{"compound": "ordered Na0.5Li1.5Hg", "space_group": "P6/mmm", "method": "DFT (r2SCAN)", "enthalpy of formation [eV atom⁻¹]": -0.2}
{"compound": "RbBr2", "space_group": "C2/m", "method": "r²SCAN+rVV10", "remark": "without LO-TO splitting", "top zone-centre optical mode [1/cm]": 183}